Simulation summary

optB88-vdW//r2SCAN+rVV10 run on amorphous Si3N4, surface groups: 4.3 NH2/nm² + 4.3 NH/nm², bis(acetylacetonato)dioxomolybdenum adsorbed on a full inhibitor layer of acetylacetone (enol) (bound by Hacac + NH2* → C5H7O2* + NH3; 3.4 per nm²), less one molecule per cell,, 1.16 nm² surface unit cell (remark: not checked against measurements; crowded by its periodic images; one patch of a glass that a learned potential made; the slab has a lower form) finished: molecular adsorption energy (negative if bound) = -1.35 eV